Calculations on carbon interstitial migration in TaB2 [P6/mmm] (at the highest saddle for diffusion within the (001) plane, C next to 2 B) with r2SCAN (remark: the real crystal is probably full of vacancies, unlike this ideal one) yield a vibrational quantum of C for the lower of two modes orthogonal to the reaction coordinate (rigid host) of 73 meV and a higher vibrational energy ħω of C perpendicular to the migration path (host atoms fixed) of 130 meV. With r2SCAN, we obtain for C bound to the N vacancy in TaN [P-62m] (C next to 5 Ta) a lowest of the three local vibrational mode energies of C (host atoms fixed) of 85 meV, an energy quantum of the second-highest of the three localised carbon vibrations with the host held fixed of 86 meV and an energy of the highest of the three local vibrational modes of C in a frozen host lattice of 93 meV. With r2SCAN, we obtain for C bound to the Ti vacancy in TiSi2 [Cmcm] (C next to 3 Si and 2 Ti) a lowest of the three local vibrational mode energies of C (host atoms fixed) of 73 meV, an energy quantum of the second-highest of the three localised carbon vibrations with the host held fixed of 89 meV and an energy of the highest of the three local vibrational modes of C in a frozen host lattice of 94 meV.